DFT results

We ran r2SCAN on Sc2Ge (P-62m) and found that its volume is 21 Å3/atom.
We ran r2SCAN on monoclinic Bi2 Hf1 Mn1 S6 (C2/m) and found that its magnetic moment per atom is 0.0 μB per atom.
We ran r2SCAN on Ti6Fe24AlSi17 (Immm) and found that its bulk elastic modulus is 261 GPa.
When tetragonal Ni5 S2 Sb1 (I4/mmm) is calculated with r2SCAN, the bulk elastic modulus is 40 GPa.